Computed values

| Crystal | Symmetry | Theory | Remark | Result |
|---|---|---|---|---|
| MnTiS₄ | No. 10 | r²SCAN+rVV10 | has imaginary modes; may be too low, without LO-TO splitting | upper limit of the phonon spectrum 390 cm-1 |
| 2H-AgInO₂ | - | DFT (r2SCAN) | - | upper limit of the phonon spectrum 648 cm-1; mean phonon frequency 288 cm-1; equivalent Debye temperature for the first phonon frequency moment 552 K; largest phonon band gap 49 cm-1; ZPVE 53.5 meV atom⁻¹; gravimetric heat capacity at constant volume (298 K) 0.322 J/(g K) |
| hydrohalite (NaCl·2H₂O) | - | r²SCAN+rVV10 | - | upper limit of the phonon spectrum 3690 cm-1; maximum longitudinal phonon frequency at the Gamma point 3690 cm-1; mean phonon frequency 955 cm-1; equivalent Debye temperature for the first phonon frequency moment 1832 K; largest phonon band gap 1820 cm-1; ZPVE 177.6 meV atom⁻¹ |
| ordered Ba₀.₅Sr₀.₅CuO₂ | No. 38 | DFT (r2SCAN) | - | upper limit of the phonon spectrum 653 cm-1; maximum longitudinal phonon frequency at the Gamma point 645 cm-1; mean phonon frequency 263 cm-1; equivalent Debye temperature for the first phonon frequency moment 505 K; largest phonon band gap 0 cm-1; ZPVE 48.9 meV atom⁻¹ |